Simulation summary

compound, symmetry, system, theory, remark, result
Co₆CaSb₄, P-6m2, "neutral Co vacancy (10-fold site), 33-atom simulation cell", SCAN+rVV10, -, density of states within about 0.4 eV of the Fermi level 0.453 states/eV per atom; spin polarisation near the Fermi level -6.09 %; net spin moment of the cell 19.01 μB; largest spin moment on one atom 1.463 μB
antiperovskite AlTi₃C, -, "Ga-on-Al substitution, on 1 of 8 sublattice sites", r²SCAN+rVV10+SOC, -, density of states within about 0.4 eV of the Fermi level 0.628 states/eV per atom
MoSi2-type Ti2Pd, I4/mmm, "Au substituting for Ti, 1 in 18", r²SCAN+SOC, -, density of states within about 0.4 eV of the Fermi level 0.842 states/eV per atom
L21 InPd₂Sc, -, "Au-on-Pd substitution, on 1 of 16 sublattice sites", HSE, -, density of states within about 0.4 eV of the Fermi level 0.395 states/eV per atom
IrNb, Pmma, -, r²SCAN+rVV10, -, density of states within about 0.4 eV of the Fermi level 0.810 states/eV per atom
RuCaO₃, P6₃22, "In-on-Ca substitution, on 1 of 6 sublattice sites", r²SCAN, -, density of states within about 0.4 eV of the Fermi level 0.540 states/eV per atom
Ga₂In₅As₂Sb₅, R3m, "neutral In vacancy (site 4 of 5), 42-atom simulation cell", GGA-PBEsol, doubtful: it relaxed to a cell whose proportions differ from the given one's by over 8%, density of states within about 0.4 eV of the Fermi level 0.219 states/eV per atom
Al₃Zr₂, Fdd2, -, HSE12s, -, density of states within about 0.4 eV of the Fermi level 0.440 states/eV per atom